Cs₃ThF₇ in Cm, monoclinic; DFT-r2SCAN; electron effective mass along the b axis: 0.57 m_0; m_e* (9° from [001]): 0.60 m_0; electron effective mass at 9° from the normal to the bc plane: 0.70 m_0
La3NiN in Pnma; DFT-r2SCAN; volume-normalized absorption cross section of a small nanosphere in water (400–700 nm): 21 μm²/μm³; volume-normalized absorption cross section of a small nanosphere in water (700–1350 nm): 6.9 μm²/μm³
Fe6Si in R-3m; DFT-r2SCAN; iron 3d occupation number per atom: 6.8; band center ε_3d − E_F of occupied Fe states: -2.52 eV; silicon 3p occupation number per atom: 3.3; band center ε_3p − E_F of occupied Si states: -4.64 eV
C₂H₁₈F₆N₈O₂Si in P1̄, triclinic; DFT-HSE06; theoretical direct gap E_g^dir: 6.91 eV; theoretical band gap with SOC: 6.83 eV
Ba₂Pd₈P in Amm2, orthorhombic; DFT-r2SCAN; barium 5p occupation number per atom: 6.0; band center ε_5p − E_F of occupied Ba states: -12.90 eV; palladium 4d occupation number per atom: 9.4; band center ε_4d − E_F of occupied Pd states: -2.56 eV; phosphorus 3p occupation number per atom: 3.6; band center ε_3p − E_F of occupied P states: -4.40 eV
RhBO3 in R-3c; DFT-r2SCAN; average Bader charge of Rh: 1.50 e; average Bader charge of B: 2.42 e; average Bader charge of O: -1.30 e
Ba₂Zr₂O₅ in P4/mmm, tetragonal; DFT-r2SCAN; E_form: -3.23 eV per atom
Ag₃Te in Pm3̄m, cubic; DFT-r2SCAN; L* (CIELAB colour): 80; a* value: -7; CIELAB b*: -4; C*_ab: 8
C₇H₅IO in P2₁2₁2₁, orthorhombic; r2SCAN+rVV10; E_form: -0.05 eV per atom
C14H8Cl5O3PS in P-1; DFT-HSE06; theoretical direct gap E_g^dir: 4.56 eV; theoretical band gap with SOC: 4.54 eV
CsNaTc₂O₈ in R3̄m, rhombohedral; r2SCAN + SOC; spin splitting ΔE_VB: 0.00 meV; valence-band spin-splitting strength α_v: 0.00 eV Å; spin splitting of the conduction band: 0.00 meV; conduction band spin splitting parameter α_c: 0.00 eV Å
GeH₃SCl₃ in Cm, monoclinic; r2SCAN + SOC; E_g (r2SCAN+SOC): 2.23 eV